Simulation summary

SnGaMg14 (space group P-6m2), neutral N interstitial defect (N_i), 32-atom host supercell by DFT-LDA -> DOS near EF (about ±0.4 eV) 0.368 states/eV per atom
B5As3Sb2 (space group C2), (100) surface plane, 11.7 Å thick film by HISS -> EA 5.1 eV
antiperovskite Na3SeH by GGA-PBEsol -> VRH shear modulus G 21.61 GPa, aggregate Young's modulus Y (VRH) 51.62 GPa, elastic stiffness c11 58.85 GPa, elastic stiffness c12 12.78 GPa, elastic stiffness c44 20.72 GPa, ν (Hill average) 0.194
Os2W5CrS8 (space group P1) by GGA-PBEsol -> heat of formation -0.3 eV per atom
MoCs2OBr5 (space group I4mm), N replacing O (N_O), 1 in every 4 substituted by HSE -> substitution energy E_sub 3.4 eV
ordered Ga0.4Al0.6 (space group R-3m), (10-11) surface plane, 7.5 Å thick film by GGA-PBEsol -> work function Φ 4.3 eV
Co5Fe2Ge (space group Pbam), (100) surface plane, 4.9 Å thick film by r²SCAN -> work function Φ 4.4 eV
GaZrSc2N (space group P4/mmm), neutral Sc-site vacancy (V_Sc), 30-atom host supercell by r²SCAN -> avg. 1NN radial relaxation around the defect (+ outward, − inward) 0.010 Å, displacement d_max of the most displaced host atom 0.240 Å
W3TaS2Se6 (space group Pm) by rVV10 -> DOS near EF (about ±0.4 eV) 0.287 states/eV per atom
Ag4MgCa (space group F-43m), Li replacing Mg (Li_Mg), 1 in every 4 substituted by GGA-PBEsol -> substitution energy E_sub 0.1 eV
Sn5SiN8 (space group R-3m) by GW (G0W0 from r²SCAN) -> calculated energy gap 1.7 eV
In4P2AsSb (space group Cm), neutral antisite P on the Sb sublattice (P_Sb) (site 2 of 2), 32-atom cell, chemical potentials of the pure elements by r²SCAN -> defect formation enthalpy ΔHf -0.3 eV
Mo2WS5Te (space group P3m1), neutral antisite W on the Te sublattice (W_Te), 36-atom cell, chemical potentials of the pure elements by rVV10 -> defect formation enthalpy ΔHf 4.0 eV
Pt3Cu2 (space group C2/m) by HSE -> calculated energy gap 0.0 eV
MoTaS2Se2 (space group P-6m2), neutral Ta interstitial, 24-atom cell by r²SCAN+D3(BJ) -> displacement d_max of the most displaced host atom 0.159 Å
Ga3VNb4 (space group I4/mcm) by MACE-MPA-0 (machine-learned potential) -> B0 171 GPa